We ran PBEsol on RbCsS (#216) and found that its G_VRH is 6.61 GPa, its VRH Young's modulus is 17.49 GPa, its single-crystal elastic constant C11 is 29.00 GPa, its single-crystal elastic constant C12 is 10.24 GPa and its single-crystal elastic constant C44 is 5.21 GPa.

When K2PbHfTe4 (#10) (pressure: 1 GPa) is calculated with HSE06, the calculated bandgap energy is 0.8 eV.

When CdSiCl6 (R-3) is calculated with HSE06, the calculated bandgap energy is 3.6 eV.

We ran LDA on ScInNb2S8 (P2) and found that its ΔEf is -1.0 eV atom⁻¹.

We ran HSEsol on iron disilicide (#225) ((111) in-plane biaxial strain of +0.5%) and found that its N(E) within ~0.2 eV of EF is 0.663 states/eV per atom, its Fermi velocity averaged over the Fermi surface is 5.408 10⁵ m/s, its strain energy Es is 0.090 meV per atom and its average in-plane normal stress (+ tensile, − compressive) is 0.393 GPa.

We ran r2SCAN on Zr2W2C3 (#44) (in the Ti2W2C3 lattice) and found that its electron-phonon coupling parameter is 0.561 and its 300 K electron mean free path is 4.464 nm.

We ran WC on FeBe3 (#123) (uniaxial strain ∥ [110]: -1.6%) (remark: not the ground state) and found that its N(E) within ~0.4 eV of EF is 0.507 states/eV per atom and its maximum site-projected spin moment is 0.960 μB.

When NaBaSF (#129) (uniaxial strain ∥ [001]: +1.2%) is calculated with r2SCAN, the a is 4.302 Å, the lattice parameter c is 9.799 Å, the theoretical density is 3.870 g/cm³, the mean distance to the closest neighbouring atom is 2.706 Å, the d_min(Ba–first shell) is 2.643 Å and the longest Ba bond length in the first coordination shell is 2.643 Å.

When Ba2Br5 (Ibam) is calculated with PBEsol, the N(E) within ~0.4 eV of EF is 0.196 states/eV per atom.

When Ba3GaO (#221) is calculated with rMS-RPBEl, the N(E) within ~0.2 eV of EF is 0.970 states/eV per atom.

We ran rVV10 on Sn3TiS2Se3 (#156) and found that its ΔEf is -0.4 eV atom⁻¹.

When Y2LuCd3 (#164) is calculated with PBEsol, the ΔEf is -0.4 eV atom⁻¹.

We ran r2SCAN on Ca2Cd3Se4Te (#8) (uniaxial strain ∥ [100]: +2.25%) and found that its strain energy Es is 2.913 meV per atom and its σ (uniaxial, tension positive) is 1.579 GPa.

When CaZn3O4 (#160) is calculated with PBEsol (remark: doubtful: the cell is unstable against strain in DFT), the single-crystal elastic constant C11 is 167.6 GPa, the single-crystal elastic constant C12 is 105.4 GPa, the single-crystal elastic constant C13 is 80.48 GPa, the single-crystal elastic constant C33 is 210.4 GPa and the single-crystal elastic constant C44 is -17.26 GPa.

We ran r2SCAN on Zr2Nb2SnGe (#63) and found that its theoretical density is 7.748 g/cm³, its mean distance to the closest neighbouring atom is 2.836 Å, its a is 5.606 Å, its lattice parameter b is 15.23 Å, its lattice parameter c is 5.618 Å and its mean separation ⟨d⟩ between tin and its 9 closest neighbors is 2.881 Å.

When GeSi10C (#156) ((11-20) biaxial strain, ε∥ = +1.5%, ε⊥ = 0) is calculated with GFN1-xTB (tight binding) (remark: without LO-TO splitting), the highest optical phonon frequency at Γ is 634 1/cm.

When ScAg2Zn (#225) is calculated with PET-OMAD-S (machine-learned potential), the ΔEf is -0.3 eV atom⁻¹.

We ran HSE06 on MgTe2 (Pnnm) and found that its calculated bandgap energy is 1.4 eV.

When HfZr2SiC4 (P3m1) (+1.5% biaxial strain in the (11-20) plane, other dimensions held) is calculated with DD-r²SCANH, the calculated bandgap energy is 1.3 eV.

We ran AM05 on CdSc2Se4 (#111) (in the CdGa2Se4 lattice) and found that its relative permittivity εr (electronic contribution, averaged over directions) is 7.127, its mean long-wavelength refractive index is 2.670 and its birefringence n∥ − n⊥ relative to the optic axis is 0.001.

When InFeNAs (#160) is calculated with r2SCAN (remark: doubtful), the theoretical density is 6.397 g/cm³, the mean distance to the closest neighbouring atom is 2.113 Å, the a is 3.199 Å and the Fe-site bond distance averaged over the first neighbor shell is 1.952 Å.

We ran PET-MAD-S 1.6 (machine-learned potential) on NaLiHgF6 (P312) and found that its G_VRH is 13.61 GPa, its VRH Young's modulus is 35.90 GPa, its single-crystal elastic constant C11 is 58.31 GPa, its single-crystal elastic constant C12 is 34.42 GPa, its single-crystal elastic constant C13 is 22.29 GPa and its single-crystal elastic constant C33 is 37.18 GPa.

When Zn2TiGeO6 (R3) is calculated with PBE0+SOC, the calculated minimum vertical band gap is 5.561 eV.

We ran r2SCAN on SnPbGe3Si3 (#6) ((001) in-plane biaxial strain of -2%) and found that its cell volume per atom is 24 Å³/atom.

When Cs2RbNi3H9 (#166) is calculated with MACE-MPA-0 (machine-learned potential), the ΔEf is -0.1 eV atom⁻¹.

We ran r2SCAN on HfPtGa (#187) and found that its lowest zone-center optical phonon frequency (negative if imaginary) is 90.99 1/cm.

We ran r2SCAN on LaAgSi (#109) ((001) in-plane biaxial strain of +2.4%) and found that its a is 4.427 Å, its lattice parameter c is 15.00 Å, its theoretical density is 6.212 g/cm³, its mean distance to the closest neighbouring atom is 2.786 Å, its d_min(La–first shell) is 3.308 Å and its longest La bond length in the first coordination shell is 3.386 Å.

We ran PBEsol on Ca2In2I3Cl3 (Cm) and found that its cell volume per atom is 33 Å³/atom.

We ran OFR2 on VRhCo4 (F-43m) (remark: doubtful) and found that its magnetization M is 0.9 μB per atom.

We ran SG4 on Pd5Al7 (#107) and found that its N(E) within ~0.4 eV of EF is 0.328 states/eV per atom.

When FePt3B2 (#42) (in the FeNi3B2 lattice) is calculated with PBEsol, the lowest zone-center optical phonon frequency (negative if imaginary) is -107.6 1/cm.

When wurtzite aluminum nitride (under +0.75% shear between [0001] and [1-100]) is calculated with MS1, the strain energy Es is 0.210 meV per atom and the shear stress component is 0.905 GPa.